First-principles data

1. one Ni atom on free-standing monolayer 1H-MoS2 with two S vacancies, one in each face and as close as they can be: r2SCAN+rVV10 (remark: this method missed its lab check; the top is a crossing of two electronic states) energy at the penetration transition state, referenced to the free atom -1.75 eV, E_f of the penetration transition state (μ_Ni = bulk Ni) 3.10 eV, ΔETS for passing through the sheet (ref. adatom on pristine sheet) 1.52 eV
2. lone Ti atom on a substrate-free pristine 1T-PtS2 single layer: HSE06+rVV10 on r2SCAN+rVV10 geometries (remark: the same calculation in r2SCAN+rVV10 missed its lab check; may not be converged) energy at the penetration transition state, referenced to the free atom -3.26 eV
3. one W atom on free-standing monolayer h-BN with a six-atom hole (one ring) whose 6 rim atoms each carry one H: HSE06+rVV10 on r2SCAN+rVV10 geometries (remark: the same calculation in r2SCAN+rVV10 missed its lab check; the top is a crossing of two electronic states) energy at the penetration transition state, referenced to the free atom -0.13 eV, ΔETS for passing through the sheet (ref. adatom on pristine sheet) 0.19 eV
4. lone vanadium atom on a free-standing one-layer 1T-HfSe2 membrane with two Se vacancies, one in each face and as near each other as possible: rev-vdW-DF2 on r2SCAN+rVV10 geometries (remark: the same calculation in r2SCAN+rVV10 missed its lab check; the top is a crossing of two electronic states; the empty opening is metastable) energy at the penetration transition state, referenced to the free atom -3.08 eV, ΔETS for passing through the sheet (ref. adatom on pristine sheet) 0.51 eV
5. single Pt adatom on suspended graphene containing a H-passivated divacancy, one H on each of its 4 edge atoms: rev-vdW-DF2 on r2SCAN+rVV10 geometries (remark: the same calculation in r2SCAN+rVV10 missed its lab check; the highest hop lies on one face, not in the crossing) energy at the penetration transition state, referenced to the free atom -1.55 eV, ΔETS for passing through the sheet (ref. adatom on pristine sheet) 0.31 eV
6. lone potassium atom on a free-standing one-layer 1T-SnS2 membrane with two S vacancies, one in each face and as near each other as possible: r2SCAN+rVV10 (remark: this method missed its lab check; the highest hop lies on one face, not in the crossing) energy at the penetration transition state, referenced to the free atom -1.34 eV, E_f of the penetration transition state (μ_K = bulk K) -0.42 eV, ΔETS for passing through the sheet (ref. adatom on pristine sheet) 1.40 eV
7. lone molybdenum atom on a free-standing one-layer 1T-SnS2 membrane with two S vacancies, one in each face and as near each other as possible: rev-vdW-DF2 on r2SCAN+rVV10 geometries (remark: the same calculation in r2SCAN+rVV10 missed its lab check) energy at the penetration transition state, referenced to the free atom -4.33 eV, ΔETS for passing through the sheet (ref. adatom on pristine sheet) 0.41 eV
8. lone iridium atom on a free-standing one-layer 1T-PtSe2 membrane with two Se vacancies, one in each face and as near each other as possible: HSE06+rVV10 on r2SCAN+rVV10 geometries (remark: the same calculation in r2SCAN+rVV10 missed its lab check) energy at the penetration transition state, referenced to the free atom -4.39 eV, ΔETS for passing through the sheet (ref. adatom on pristine sheet) -1.01 eV
9. single V atom on freestanding monolayer 1H-MoS2 with one Mo and three adjacent S atoms removed from the upper face: RPBE on r2SCAN+rVV10 geometries (remark: the same calculation in r2SCAN+rVV10 missed its lab check; the top is a crossing of two electronic states) energy at the penetration transition state, referenced to the free atom -5.83 eV, ΔETS for passing through the sheet (ref. adatom on pristine sheet) -3.82 eV
10. one W atom on a free-standing octahedral (1T) PtS2 monolayer missing one S atom from its upper face: rev-vdW-DF2 on r2SCAN+rVV10 geometries (remark: the same calculation in r2SCAN+rVV10 missed its lab check) energy at the penetration transition state, referenced to the free atom -2.53 eV
11. Ni adatom on free-standing O-doped 1H-MoSe2 monolayer (one upper-face Se replaced by O): r2SCAN+rVV10 (remark: this method missed its lab check; the path crosses beside the opening) energy at the penetration transition state, referenced to the free atom -1.57 eV, E_f of the penetration transition state (μ_Ni = bulk Ni) 3.27 eV, ΔETS for passing through the sheet (ref. adatom on pristine sheet) 1.27 eV
12. one Zr atom on free-standing monolayer 1T-SnS2 with one S vacancy in the upper face: HSE06+rVV10 on r2SCAN+rVV10 geometries (remark: the same calculation in r2SCAN+rVV10 missed its lab check; may not be converged; the highest hop lies on one face, not in the crossing) energy at the penetration transition state, referenced to the free atom -6.05 eV, ΔETS for passing through the sheet (ref. adatom on pristine sheet) 0.12 eV
13. one Cu atom adsorbed on a freestanding 1H-MoS2 monolayer bearing one upper-surface V_S, at 4% biaxial tension: rev-vdW-DF2 on r2SCAN+rVV10 geometries (remark: the same calculation in r2SCAN+rVV10 missed its lab check; the top is a crossing of two electronic states) energy at the penetration transition state, referenced to the free atom -0.34 eV, ΔETS for passing through the sheet (ref. adatom on pristine sheet) 1.36 eV
14. one Br atom on free-standing monolayer h-BN with a single B vacancy: rev-vdW-DF2 on r2SCAN+rVV10 geometries (remark: r2SCAN+rVV10 missed the one such barrier measured; partly strain, at r2SCAN+rVV10's lattice constant) ETS for permeation (relative to the free atom) -0.26 eV, energy relative to ½ Br2 (at the transition state for passing through) 0.97 eV, energy relative to an adatom on the pristine sheet (at the transition state for passing through) 0.32 eV
15. lone tantalum atom on a free-standing one-layer 1T-PtS2 membrane with two S vacancies, one in each face and as near each other as possible: HSE06+rVV10 on r2SCAN+rVV10 geometries (remark: the same calculation in r2SCAN+rVV10 missed its lab check; may not be converged; the empty opening is metastable) energy at the penetration transition state, referenced to the free atom -6.83 eV
16. single W atom on unsupported graphene with a six-carbon hole (one ring) functionalized with H, one per rim atom on all 6 rim atoms: rev-vdW-DF2 on r2SCAN+rVV10 geometries (remark: the same calculation in r2SCAN+rVV10 missed its lab check) energy at the penetration transition state, referenced to the free atom -0.99 eV, ΔETS for passing through the sheet (ref. adatom on pristine sheet) -0.31 eV